Calculated properties

La₂C₂O (No. 15); PBEsol; min. internuclear distance 1.324 Å
Pd8AgZn2 (C2/m); r2SCAN; min. internuclear distance 2.623 Å
Mo₂W₂V₇ (No. 12); r2SCAN; min. internuclear distance 2.573 Å
Au₂Pd₆Zr (No. 12); r2SCAN; min. internuclear distance 2.738 Å
GaCuMg₄ (No. 15); r2SCAN; min. internuclear distance 2.547 Å
AgAuS2 (C2/m); r2SCAN; min. internuclear distance 2.375 Å
W₈Nb₂Ta (No. 12); r2SCAN; min. internuclear distance 2.742 Å
AuBaSbTe₃ (No. 11); r2SCAN; min. internuclear distance 2.881 Å